{"compound": "ordered Cd0.5Zn0.5O", "space_group": "P3m1", "method": "DFT (r2SCAN)", "formation enthalpy [eV atom⁻¹]": -1.4}
{"compound": "hexagonal close-packed magnesium", "system": "uniaxial strain ε = +1.5% along [11-20]", "method": "DFT-LDA", "remark": "doubtful", "E(ε) − E(0) [meV per atom]": -0.390}
{"compound": "ordered Ga0.75Al0.25P", "space_group": "Amm2", "method": "GFN1-xTB (tight binding)", "volume per atom [A^3/atom]": 22}
{"compound": "Pb3Tl2O5F2", "space_group": "I4/mmm", "system": "on the lattice of Pb3In2O5F2", "method": "DFT (PBEsol)", "avg. NN distance r_NN [Å]": 2.278, "average Tl-site bond length (6 nearest neighbors) [Å]": 2.157}